PET-OMat-S (machine-learned potential) gives Co5Fe2Ni [I4/mmm, no. 139] a polycrystalline shear modulus in the Voigt-Reuss-Hill approximation of 80.18 GPa, a polycrystalline Young's modulus (Hill) of 209.0 GPa, an elastic tensor component C11 of 315.3 GPa, an elastic tensor component C12 of 67.78 GPa, an elastic tensor component C13 of 151.1 GPa and an elastic tensor component C33 of 222.0 GPa. r²SCAN predicts that strontium metaniobate (SrNb2O6) [P-31m, no. 162] has a median ħω of optical transitions of 8.220 eV.